Computed values

a-InZnO (In:Zn = 1:3), Zn atom (bonded to 3 O and 1 H; to 4 O without the defect; 1.78 Å from the defect) at an O vacancy holding one H (charge +1; as H on metal; the missing O was bonded to 1 In and 3 Zn; nearest metals Zn at 2.0 Å, Zn at 2.1 Å, In at 2.4 Å, Zn at 2.8 Å and Zn at 3.4 Å) by HSE06 on r²SCAN geometries (remark: such values missed their lab check; a learned potential made the glass) → quadrupole coupling C_Q of ⁶⁷Zn 51.4 MHz
a-InGaZnO (In:Ga:Zn = 1:1:2), Zn atom (bonded to 4 O; 3.67 Å from the defect) at an O vacancy (charge +2; the missing O was bonded to 1 Ga and 3 Zn; nearest metals Zn at 1.7 Å, Zn at 2.4 Å, Ga at 2.4 Å, Zn at 3.0 Å and Ga at 3.3 Å) by DFT (r2SCAN) (remark: such values missed their lab check; a learned potential made the glass; includes a lasting rearrangement of the glass) → quadrupole coupling C_Q of ⁶⁷Zn -19.3 MHz, field-gradient asymmetry η 0.42
a-GaZnO (Ga:Zn = 1:2), Zn atom (bonded to 3 O and 1 H; to 4 O without the defect; 1.62 Å from the defect) at interstitial H (charge -1; as H on metal; nearest metals Zn at 1.6 Å, Zn at 1.6 Å, Ga at 3.0 Å, Zn at 3.5 Å and Zn at 3.6 Å) by HSE06 on r²SCAN geometries (remark: such values missed their lab check; a learned potential made the glass; usually not the lowest form at this charge; includes a lasting rearrangement of the glass) → quadrupole coupling C_Q of ⁶⁷Zn 34.3 MHz
a-InGaZnO (In:Ga:Zn = 2:3:1), Zn atom (bonded to 5 O at 1.86 to 2.22 Å), defect-free, melt-quenched sample 7 by r²SCAN with semicore states (remark: such values missed their lab check; a learned potential made the glass) → quadrupole coupling C_Q of ⁶⁷Zn -32.0 MHz
a-InGaZnO4 (cooling rate 3 K/ps), Zn atom (bonded to 4 O; 2.27 Å from the defect) at an O vacancy (charge +2; the missing O was bonded to 2 In, 1 Ga and 1 Zn; nearest metals Zn at 2.3 Å, Ga at 2.3 Å, In at 2.4 Å, In at 2.4 Å and Zn at 3.7 Å) by HSE06 on r²SCAN geometries (remark: such values missed their lab check; a learned potential made the glass) → quadrupole coupling C_Q of ⁶⁷Zn -29.9 MHz
a-InGaZnO (In:Ga:Zn = 2:1:3), Zn atom (bonded to 4 O at 1.94 to 2.04 Å), defect-free, melt-quenched sample 5 by LAK on r²SCAN geometries (remark: such values missed their lab check; a learned potential made the glass) → quadrupole coupling C_Q of ⁶⁷Zn 20.1 MHz
amorphous In-Ga-Zn oxide (In:Ga:Zn = 10:1:1), Zn atom (bonded to 5 O; to 4 O without the defect; 3.37 Å from the defect) at interstitial H (charge -1; as a hydroxyl; nearest metals Ga at 2.5 Å, In at 2.7 Å, In at 2.9 Å, In at 2.9 Å and In at 2.9 Å) by LAK on r²SCAN geometries (remark: such values missed their lab check; a learned potential made the glass; metals trap two of the electrons, and in HSE06 such forms are almost never as stable as charge +1) → quadrupole coupling C_Q of ⁶⁷Zn -15.1 MHz
a-InZnO (In:Zn = 1:2), Zn atom (bonded to 4 O; 3.77 Å from the defect) at an O vacancy (charge +2; the missing O was bonded to 3 Zn; nearest metals Zn at 2.1 Å, Zn at 2.2 Å, Zn at 2.8 Å, Zn at 2.8 Å and Zn at 3.2 Å) by HSE06 on r²SCAN geometries (remark: such values missed their lab check; a learned potential made the glass; the sign means little, as η is near 1) → quadrupole coupling C_Q of ⁶⁷Zn -14.1 MHz
amorphous In-Ga-Zn oxide (In:Ga:Zn = 3:1:1), Zn atom (bonded to 4 O; 2.28 Å from the defect) at interstitial H (charge -1; as a hydroxyl; nearest metals Zn at 2.3 Å, In at 2.5 Å, Zn at 2.5 Å, In at 2.7 Å and In at 3.0 Å) by DFT (r2SCAN) (remark: such values missed their lab check; a learned potential made the glass; metals trap two of the electrons, and in HSE06 such forms are almost never as stable as charge +1; the sign means little, as η is near 1) → quadrupole coupling C_Q of ⁶⁷Zn 11.8 MHz, field-gradient asymmetry η 0.95
a-InZnO (In:Zn = 1:5), Zn atom (bonded to 4 O; 3.41 Å from the defect) at an O vacancy with one H 2.6 Å away (charge +1; as H on metal; the missing O was bonded to 1 In and 3 Zn; the metals nearest to the vacant site are Zn at 2.4 Å, Zn at 2.6 Å, Zn at 2.7 Å, In at 2.9 Å and Zn at 3.1 Å) by LAK on r²SCAN geometries (remark: such values missed their lab check; a learned potential made the glass; includes a lasting rearrangement of the glass; the sign means little, as η is near 1) → quadrupole coupling C_Q of ⁶⁷Zn 16.6 MHz
a-GaZnO (Ga:Zn = 1:5), Zn atom (bonded to 4 O; 2.08 Å from the defect) at an O vacancy (charge +2; the missing O was bonded to 4 Zn; nearest metals Zn at 2.1 Å, Zn at 2.6 Å, Zn at 2.7 Å, Zn at 2.8 Å and Zn at 3.4 Å) by LAK on r²SCAN geometries (remark: such values missed their lab check; a learned potential made the glass) → quadrupole coupling C_Q of ⁶⁷Zn 36.6 MHz
a-GaZnO (Ga:Zn = 1:1), Zn atom (bonded to 4 O; 3.49 Å from the defect) at an O vacancy holding one H (charge +1; as H on metal; the missing O was bonded to 2 Ga and 1 Zn; nearest metals Ga at 1.6 Å, Ga at 2.0 Å, Zn at 2.5 Å, Zn at 3.1 Å and Zn at 3.3 Å) by DFT (r2SCAN) (remark: such values missed their lab check; a learned potential made the glass; the sign means little, as η is near 1) → quadrupole coupling C_Q of ⁶⁷Zn -18.5 MHz, field-gradient asymmetry η 0.92
a-InGaZnO (In:Ga:Zn = 1:3:6), Zn atom (bonded to 4 O; 3.72 Å from the defect) at an O vacancy holding two H (charge 0; as two H on metals; the missing O was bonded to 3 In and 1 Zn; nearest metals Zn at 2.3 Å, In at 2.3 Å, In at 2.4 Å, In at 2.5 Å and In at 3.0 Å) by DFT (r2SCAN) (remark: such values missed their lab check; a learned potential made the glass) → quadrupole coupling C_Q of ⁶⁷Zn -23.1 MHz, field-gradient asymmetry η 0.69
a-InGaZnO (In:Ga:Zn = 2:1:2), Zn atom (bonded to 5 O; 2.83 Å from the defect) at two interstitial H from a split H2 (charge 0; as one H on metal and a hydroxyl; the metals nearest to either H are Zn at 1.6 Å, In at 2.7 Å, In at 2.8 Å, Zn at 2.8 Å and In at 3.1 Å) by HSE06 on r²SCAN geometries (remark: such values missed their lab check; a learned potential made the glass) → quadrupole coupling C_Q of ⁶⁷Zn 20.6 MHz
a-GaZnO (Ga:Zn = 2:1), Zn atom (bonded to 4 O at 1.91 to 1.97 Å), defect-free, melt-quenched sample 3 by r²SCAN with semicore states (remark: such values missed their lab check; a learned potential made the glass) → quadrupole coupling C_Q of ⁶⁷Zn 18.6 MHz
a-InGaZnO (In:Ga:Zn = 5:1:6), Zn atom (bonded to 4 O; 2.24 Å from the defect) at an O vacancy (charge +2; the missing O was bonded to 1 In and 3 Zn; nearest metals Zn at 2.2 Å, In at 2.3 Å, Zn at 2.3 Å, Zn at 2.9 Å and Zn at 3.7 Å) by HSE06 on r²SCAN geometries (remark: such values missed their lab check; a learned potential made the glass; includes a lasting rearrangement of the glass) → quadrupole coupling C_Q of ⁶⁷Zn -8.3 MHz
a-InGaZnO (In:Ga:Zn = 1:2:1), Zn atom (bonded to 4 O; 3.50 Å from the defect) at interstitial H (charge -1; as H on metal; nearest metals Ga at 1.7 Å, In at 2.1 Å, Zn at 3.5 Å, Ga at 3.6 Å and Ga at 3.8 Å) by DFT (r2SCAN) (remark: such values missed their lab check; a learned potential made the glass; usually not the lowest form at this charge; includes a lasting rearrangement of the glass) → quadrupole coupling C_Q of ⁶⁷Zn 23.1 MHz, field-gradient asymmetry η 0.40
a-InGaZnO (In:Ga:Zn = 1:4:1), Zn atom (bonded to 4 O; 2.70 Å from the defect) at interstitial H (charge -1; as a hydroxyl; nearest metals Zn at 2.7 Å, In at 2.7 Å, In at 3.1 Å, Zn at 3.2 Å and Ga at 3.3 Å) by HSE06 on r²SCAN geometries (remark: such values missed their lab check; a learned potential made the glass; metals trap two of the electrons, and in HSE06 such forms are almost never as stable as charge +1) → quadrupole coupling C_Q of ⁶⁷Zn -22.4 MHz
amorphous In-Ga-Zn oxide (In:Ga:Zn = 5:1:3), Zn atom (bonded to 4 O; 2.78 Å from the defect) at an O vacancy (charge +2; the missing O was bonded to 2 In and 2 Zn; nearest metals In at 2.1 Å, Zn at 2.4 Å, In at 2.6 Å, Zn at 2.8 Å and Zn at 2.8 Å) by DFT (r2SCAN) (remark: such values missed their lab check; a learned potential made the glass; includes a lasting rearrangement of the glass) → quadrupole coupling C_Q of ⁶⁷Zn 28.5 MHz, field-gradient asymmetry η 0.77
a-InGaZnO (In:Ga:Zn = 1:1:4), Zn atom (bonded to 4 O; 3.71 Å from the defect) at an O vacancy (charge 0; the missing O was bonded to 4 Zn; nearest metals Zn at 1.6 Å, Zn at 1.7 Å, Zn at 1.8 Å, Zn at 1.8 Å and Ga at 3.5 Å) by DFT (r2SCAN) (remark: such values missed their lab check; a learned potential made the glass) → quadrupole coupling C_Q of ⁶⁷Zn -19.0 MHz, field-gradient asymmetry η 0.88
a-InZnO (In:Zn = 2:1), Zn atom (bonded to 4 O; to 5 O without the defect; 2.24 Å from the defect) at an O vacancy holding one H (charge +1; as H on metal; the missing O was bonded to 3 In and 1 Zn; nearest metals In at 2.0 Å, Zn at 2.2 Å, In at 2.2 Å, In at 2.7 Å and Zn at 3.3 Å) by HSE06 on r²SCAN geometries (remark: such values missed their lab check; a learned potential made the glass) → quadrupole coupling C_Q of ⁶⁷Zn 27.1 MHz